Pr2MgIrO6 [P21/c], 193Ir Mössbauer spectrum; r2SCAN; isomeric shift of iridium referred to Ir metal: -1.03 mm/s
SrMg2Ni2 [I4/mmm]; r2SCAN; incompressibility: 56 GPa